DFT results

RhAsP [P2₁/c, #14] was studied in rev-vdW-DF2 (remark: doubtful: it includes the strain energy of another functional's geometry), where its ΔEf equals -0.59 eV/atom. Within LDA, gold(10-10) (thickness t = 11.1 Å) (remark: doubtful: it includes the strain energy of another functional's geometry) is found to have a surface energy of 1.32 J m-2. In experiments on Au (Fm-3m), the mean surface energy is 1.39 J/m² (at melting point). Ni₂Cu₃Ti [R3m, #160] was studied in GGA-PBEsol, where its polycrystalline longitudinal sound velocity equals 5.865 km s⁻¹, its transverse elastic wave velocity in the polycrystal equals 3.037 km s⁻¹ and its θD from elastic constants equals 443.7 K. Mg2In7 [P-31m] was studied in HSE06, where its calculated Eg equals 0.00 eV. Within HSE06, AlRu₄Hf₃ [Pmmm, #47] is found to have a calculated Eg of 0.00 eV. Within HSE06, Sc₃As₂Te [C2/m, #12] is found to have a cell volume per atom of 21.9 Å³ per atom. Within r²SCAN, substitutional P on the Se site (P_Se) in SnInNi₃Se₂ [R-3m, #166] (1-in-8 replacement) is found to have a unit-cell parameter a of 5.407 Å, a lattice constant c of 14.00 Å, an avg. dopant–NN distance (3 neighbors) of 2.158 Å and a volume change per atom of -1.218 %. Within r²SCAN, Al₅P₂As₃ [Imm2, #44] (remark: doubtful) is found to have an electron effective mass of 0.32 mₑ. LaGaAl2O6 [P-1] was studied in WC (remark: doubtful: it includes the strain energy of another functional's geometry), where its ΔEf equals -2.82 eV/atom. Within HISS, the (001) surface of NbCuTe2 [P21/m] (6.9 Å film) is found to have a work function Φ of 4.54 eV. Within r²SCAN+SOC, substitutional Hf on the W site (Hf_W) (next to 4 Ta and 4 W) in W₅Ta₂ [R-3m, #166] (1-in-20 replacement) is found to have an average DOS within approximately ±0.4 eV of the Fermi level of 0.483 states/eV per atom. Within GGA-PBEsol, La₃SeO₃ [R-3, #148] is found to have a cell volume per atom of 21.2 Å³ per atom. IrBaO₄ [C2/c, #15] was studied in vdW-DF-C09, where its magnetic moment equals 0.17 Bohr magnetons per atom. Within HSE06, the (11-20) surface of Hf4AuSnN2 [P-6m2] (6.5 Å film) (remark: doubtful: it includes the strain energy of another functional's geometry) is found to have a surface energy of 1.77 J m-2. MgHg2Zn2Te5 [R3m] was studied in AM05, where its hole effective mass mh* harmonically averaged over directions equals 0.113 mₑ. Within SOGGA, Al substituting for Mn in Na2MnSnO4 [P2/m] (1 in 4) is found to have an average DOS within approximately ±0.4 eV of the Fermi level of 0.060 states/eV per atom, a spin polarisation near the Fermi level of -7.35 %, a net spin magnetic moment per cell of 14.81 μB and a largest atomic spin magnetic moment of 4.414 μB.